Computed values

NaAs$_3$O$_4$I$_2$ (Amm2) by r2SCAN => cell volume per atom 18.0 Å³/atom